DFT results

Compound; Symmetry; Method; Result; experiment
Ba2PdSn; R3m; r2SCAN+rVV10; "μ_0M_s 0.025 T; electron spin polarisation at εF 45 %"; -
LiGd2Ru; Fm-3m; DFT-r2SCAN; "μ_0M_s 2.00 T; electron spin polarisation at εF 50 %"; -
C15 GdRh2; -; DFT-r2SCAN; "μ_0M_s 1.54 T; electron spin polarisation at εF 5 %"; saturation moment per atom 2.27 μB (cubic Laves)
AcGaIO6; P312; DFT-r2SCAN; "μ_0M_s 0.087 T; electron spin polarisation at εF 57 %"; -
V3Mn2Al; P4mm; DFT-r2SCAN; "μ_0M_s 0.38 T; electron spin polarisation at εF 10 %"; -
Co5Ni2Rh2; P-1; DFT-r2SCAN; "μ_0M_s 1.44 T; electron spin polarisation at εF -67 %"; -
SrCoZnGa2; P4/mmm; DFT-r2SCAN; "μ_0M_s 0.12 T; electron spin polarisation at εF 79 %"; -
PbCr4S8; C2/m; DFT-r2SCAN; "μ_0M_s 0.42 T; electron spin polarisation at εF 96 %"; -
Rb7ZrP4; Pmn21; r2SCAN+rVV10; "μ_0M_s 0.028 T; electron spin polarisation at εF -100 %"; -
MnPt9Sn2; P4/mmm; DFT-r2SCAN; "μ_0M_s 0.32 T; electron spin polarisation at εF 7 %"; -
MnPd3Cu3; P63/m; DFT-r2SCAN; "μ_0M_s 0.57 T; electron spin polarisation at εF -17 %"; -
Cs2TlNpCl6; Pmmn; r2SCAN+U; μ_0M_s 0.12 T; -
CrTaSe5; P21/m; r2SCAN+rVV10; "μ_0M_s 0.22 T; electron spin polarisation at εF 34 %"; -
Fe3As; Pm-3m; DFT-r2SCAN; "μ_0M_s 1.97 T; electron spin polarisation at εF -20 %"; -
CuNiF4; Cmmm; r2SCAN+U; μ_0M_s 0.17 T; -
C18H24CuN6O6; P-1; r2SCAN+rVV10; μ_0M_s 0.024 T; -
LiPu2Cl6; P21/c; r2SCAN+rVV10; "μ_0M_s 0.62 T; electron spin polarisation at εF 100 %"; -
Ag2CoV2Te6; C2/m; r2SCAN+rVV10; "μ_0M_s 0.16 T; electron spin polarisation at εF 34 %"; -
VCoRuPt; Pmmm; DFT-r2SCAN; "μ_0M_s 0.33 T; electron spin polarisation at εF -50 %"; -
Ba3Ru2TaO9; P63/mmc; DFT-r2SCAN; "μ_0M_s 0.057 T; electron spin polarisation at εF -88 %"; -
CoOs(NH3)6(SCN)6; P-1; r2SCAN+rVV10; μ_0M_s 0.023 T; -
V13Al3; Amm2; DFT-r2SCAN; "μ_0M_s 0.058 T; electron spin polarisation at εF -9 %"; -
AgPbMn2Cl8; P-1; r2SCAN+U+rVV10; "μ_0M_s 0.36 T; electron spin polarisation at εF 100 %"; -
Cs5P2I2; Cmce; r2SCAN+rVV10; μ_0M_s 0.030 T; -